O vacancy in the near-interface region of a SiO2/Si3N4 heterostructure, 0.4 Å into the amorphous SiO2 from interface 1, at a site bonded to 2 Si by DFT (r2SCAN) (remark: one site in one model; one charge is only metastable; the same calculation in HSE06 missed its lab check) -> ε(+1/0) − E_VBM, a-Si3N4 -0.97 eV